Simulation summary

Formula  Symmetry  Functional  Remark  Formation energy referenced to the Cmmm phases of Li2SnO3 and Li2TiO3 [meV per atom]
Li4TiSnO6  C2/m  rigid-ion Morse (force field)  doubtful: the cell and its end members may not have kept one structure  -0.404